Within PBEsol on HSE06 geometries, an interstitial W atom (W_i) in monoclinic HfO2 (charge +1, spin 1/2, about C1 symmetry, nucleus: Hf with 7 O at 2.07 to 2.31 Å and 1 W at 2.59 Å, 2.59 Å from the atom with the most spin) is found to have a net spin on the atom (in its Voronoi cell) of 0.013 electrons. Within PBEsol, the band of the symmetric C-H stretch of CH3 bonded to N (2 modes per cell) at the reacting site after the step O-H* + SiMe3(NMe2) → O-SiMe2(NMe2)* + CH4 on OH-terminated amorphous SiO2 (4.1 OH nm⁻²) (cell covering 1.5 square nanometres) (remark: such values missed their lab check in r2SCAN+rVV10; one small patch, and a learned potential made the glass; the product may have lower forms) is found to have a harmonic wavenumber (intensity-weighted mean) of 2930 cm-1.